First-principles data

Calculations on a (11-20) slab of Br1 Cl1 K2 [R-3m] (9.0 Å slab) with r2SCAN (remark: doubtful: it includes the strain energy of another functional's geometry) yield a surface formation energy of 0.27 J m⁻². As measured, SiO2 (quartz, P3121) has a mean surface energy of 0.78 J/m² (powder). Calculations on a (0001) slab of low quartz (SiO2) (5.5 Å slab) with MACE-MPA-0 (machine-learned potential) yield a surface formation energy of 2.20 J m⁻². Calculations on a (110) slab of Cl1 Rb1 [Pm-3m] (13.7 Å slab) with PET-OMat-S+D3(BJ) (machine-learned potential) yield a surface formation energy of 0.29 J m⁻². Calculations on a (10-10) slab of Os2 Zr1 [P63/mmc] (13.4 Å slab) with PET-OMat-S (machine-learned potential) yield a surface formation energy of 2.49 J m⁻².